First-principles data

dissociation of adsorbed CH3NH into adsorbed CH2NH and H on Co(0001) | RPBE//rev-vdW-DF2 | activation energy (Ea) relative to the adsorbed reactant state 0.84 eV
native-oxide model for ruthenium consisting of a disordered RuO2 layer on Ru(0001) with 3.8 OH per square nanometre, reaction O-H* + Hf(NMe2)4 → O-Hf(NMe2)3* + HNMe2 (Hf(NMe2)4 = tetrakis(dimethylamido)hafnium), 1.57 nm² cell, gas at 10 Pa | transition-state theory on rev-vdW-DF2//r2SCAN+rVV10 (remark: this method missed its lab check on sticking probabilities; a structure isn't fully relaxed; includes a change of the surface's moments; includes a rearrangement of the surface; its electronic state is in doubt; one patch of a glass that a learned potential made) | log₁₀ of the net reaction rate per surface site (s⁻¹) at 150 °C, side reactions ignored 4.1 | log₁₀ of the net reaction rate per surface site (s⁻¹) at 250 °C, side reactions ignored 4.1 | log₁₀ of the net reaction rate per surface site (s⁻¹) at 350 °C, side reactions ignored 4.0 | log₁₀ of the net reaction rate per surface site (s⁻¹) at 450 °C, side reactions ignored 4.0
first intermediate in the aqueous cleavage of the Si-Si bond of SiH(OH)-SiH2 in the ring SiH(OH)(SiH2)4 (a cluster model of amorphous silicon) by F⁻, 3 further explicit waters, etchant at 1 mol/L, associative path; at this point: adduct | B3LYP-D4/C-PCM | Si(central)–Si(leaving) bond length 2.356 Å | new Si–F bond length 1.932 Å | bond angle between the newly attached and departing groups 83 deg
c-Si, Mg(Si), charge -2, Td symmetry, atom: the defect's Mg, with 4 Si as neighbours | HSE06 at r2SCAN's lattice | Einstein frequency along the stiffest axis (all other atoms fixed, 64-site supercell, single k-point) 326 cm^-1
AlH(CH3)I* → AlH(CH3)* + I* on the Al-terminated Al3Ta(110) surface | harmonic transition-state theory on r2SCAN+rVV10//rev-vdW-DF2 (remark: the same calculation in rev-vdW-DF2 missed its lab check on barriers) | log10 of the rate constant of the forward reaction in s⁻¹ at 200 °C 7.9 | log10 of the rate constant of the forward reaction in s⁻¹ at 300 °C 8.7 | log10 of the rate constant of the forward reaction in s⁻¹ at 400 °C 9.2 | base-10 logarithm of the per-site reverse rate constant in s⁻¹ at 300 °C and unit coverages 11.2 | log10 of the reaction probability per incident gas molecule at 300 °C 0.0
bare Cu(111), reaction [C5H7O2]* + Hf(OiPr)4 → OiPr* + [C5H7O2]Hf(OiPr)3* (Hf(OiPr)4 = tetraisopropoxohafnium) at a full inhibitor layer of acetylacetone (enol) (bound by Hacac → C5H7O2* + ½ H2; 2.7 per nm²), 1.48 nm² cell, gas at 10 Pa | transition-state theory on rev-vdW-DF2//r2SCAN+rVV10 (remark: not checked against measurements; an unconfirmed saddle; with estimated vibrations) | log10 of the rate constant from the adsorbed state in s⁻¹ at 250 °C 5.0
Mo48Si12C40 with an amorphous structure, melt-quenched | PBEsol (remark: some light atoms bonded to each other; a learned potential made the glass) | Si-to-closest-Si separation (typ.) 2.60 Å | typical nearest-neighbor distance dNN from Si sites to C atoms 2.05 Å | typical nearest-neighbor distance dNN from Si sites to Mo atoms 2.49 Å | C-to-closest-C separation (typ.) 2.62 Å | typical nearest-neighbor distance dNN from C sites to Mo atoms 2.08 Å | Mo-to-closest-Mo separation (typ.) 2.77 Å
gas-phase dissociative electron attachment e⁻ + Nb(NtBu)(OH)3 → Nb(NtBu)(OH)2 + OH⁻ | ωB97M-V//ωB97X-D3(BJ) (remark: not checked against measurements) | 0 K thermochemical threshold energy 3.30 eV